At the PBEsol on r2SCAN geometries level, substitutional In on the Ti site in amorphous Ti38B25N37 (mean over sites) (remark: not checked against measurements; a learned potential made the glass; only 1 site gave a value; sites were chosen for an easy hop of the host's atom) shows a binding energy to a neighbouring Ti vacancy (positive if they attract) of -0.08 eV and an activation energy of the vacancy hop relative to Ti's own (barrier difference less binding) of -1.50 eV.
According to DFT-r2SCAN, Be on Ti's site in amorphous TiSi (mean over sites) (remark: not checked against measurements; a learned potential made the glass; only 1 site gave a value; sites were chosen for an easy hop of the host's atom) has a binding energy to a neighbouring Ti vacancy (positive if they attract) of -0.44 eV and an activation energy of the vacancy hop relative to Ti's own (barrier difference less binding) of -0.16 eV.
According to RPBE on r2SCAN geometries, substitutional Sn on the Ti site in amorphous Ti42C17N41 (mean over sites) (remark: not checked against measurements; a learned potential made the glass; some hops differ from the host atom's; sites were chosen for an easy hop of the host's atom) has a binding energy to a neighbouring Ti vacancy (positive if they attract) of 0.44 eV.
According to DFT-r2SCAN, substitutional Pt on the Ti site in amorphous Ti42Si8N50 (mean over sites) (remark: not checked against measurements; a learned potential made the glass; some hops don't start from their lowest state; some hops differ from the host atom's; only 2 sites gave a value; sites were chosen for an easy hop of the host's atom) has a binding energy to a neighbouring Ti vacancy (positive if they attract) of -0.33 eV.